Calculated properties

crystal	space group	functional	density of states within about 0.4 eV of the Fermi energy [states/eV per atom]	largest local magnetic moment (spin contribution) [μB]
cubic TiFeNiAl	F-43m, No. 216	DFT-LDA	0.773	0.000